{"formula": "trigonal HfSeTe", "sg": "P3m1, #156", "case": "sheet, layer count 3", "xc": "LDA", "cleavage energy [J/m²]": 0.2}
{"formula": "Hf2ZrSe6", "sg": "P-31m", "case": "sheet, 3 layers", "xc": "SevenNet-l3i5+D3(BJ) (machine-learned potential)", "cleavage energy [J/m²]": 0.4}
{"formula": "InGaS2", "sg": "R3m", "case": "sheet, 2 layers", "xc": "PET-OMAD-S+D3(BJ) (machine-learned potential)", "cleavage energy [J/m²]": 0.5}
{"formula": "α-germanium selenide", "case": "sheet, 1L", "xc": "rev-vdW-DF2", "remark": "doubtful", "cleavage energy [J/m²]": 0.5}